DFT results

Mn2FeZnC in P4/mmm, +1.6% uniaxial strain along [001], other dimensions held | DFT (PBE) | average nearest-neighbor distance ⟨d_NN⟩ 2.083 angstrom | shortest center-to-vertex distance in the C coordination polyhedron 1.907 angstrom | maximum distance from C to its first-shell neighbors 1.940 angstrom
SnAsBr in P3m1 | r2SCAN+rVV10 | lowest optical phonon frequency at Γ (imaginary shown as negative) -27.76 1/cm
VTiO4 in #26, biaxially strained by -1% in the (001) plane | DFT (PBE) | net magnetic moment μ 0.2 Bohr magnetons per atom
Cd2Zn2S3Se in P3m1 | r2SCAN meta-GGA | formation energy -0.9 eV atom⁻¹
Co2GeS2Se in P21, -1.2% biaxial strain in the (010) plane | DFT (PBEsol) | average volume per atom 14 Å3/atom
NaH4BO4 in #14 | PBE+D3(BJ) | m_h* (harmonic average over directions) 6.293 m_e
NiSi in #59 | r2SCAN meta-GGA | lowest optical phonon frequency at Γ (imaginary shown as negative) 181.4 1/cm
Al2Zr6CO in #12, biaxially strained by +1.2% in the (001) plane | SevenNet-0 (machine-learned potential) | E_strain 2.970 meV atom⁻¹ | avg. in-plane stress (+ = tension) 2.186 GPa
Y6ScInN8 in C2/m | PET-OMAD-S (machine-learned potential) | average volume per atom 14 Å3/atom
fluorite-type SnO2 | PET-OMat-S (machine-learned potential) (remark: without LO-TO splitting) | maximum zone-center phonon frequency (no LO-TO splitting) 504 1/cm [measured: SnO2 (rutile, P42/mnm): highest zone-centre phonon = 776 cm⁻¹ (B2g Raman)]
PtNi3Ge2Si2 in Pm | PET-OMat-S (machine-learned potential) | G_Hill 51.96 GPa | Young's modulus (Voigt–Reuss–Hill average) 139.1 GPa
Ti3Ge2Si in #194 | PET-MAD-S 1.6 (machine-learned potential) (remark: without LO-TO splitting) | maximum zone-center phonon frequency (no LO-TO splitting) 382 1/cm